DFT results

[r2SCAN meta-GGA] Au [No. 225], in shear on (110) along [1-10], other stresses relaxed: bond length d of the most stretched Au–Au pair at a shear strain of 14% = 3.055 angstrom, bond length d of the most stretched Au–Au pair at a shear strain of 17.5% = 3.095 angstrom, bond length d of the most stretched Au–Au pair at a shear strain of 21% = 3.136 angstrom, bond length d of the most stretched Au–Au pair at a shear strain of 24.5% = 3.177 angstrom